Crystal, Symmetry, Case, Method, Remark, Result
Y3Ru2Au, P4/mmm, "(110) surface, 4.8 Å film", LDA, doubtful, N(E) within ~0.2 eV of E_F 0.693 states/eV per atom
CdSn2O2Br2, -, sheet, HSE12s, -, ionization energy 6.5 eV
intermetallic FePd₆Zn₅, C2/m, "(1 0 0) facet, 19.6 Å film", BEEF-vdW, -, N(E) within ~0.2 eV of E_F 0.446 states/eV per atom; spin polarisation of the electronic states near the Fermi level -35.57 %; highest spin magnetic moment among all atomic sites 3.069 μB
CsTeSe₃, P2₁/c, "(0 0 1) facet, 13.1 Å film", HISS, -, computed smallest direct gap 1.776 eV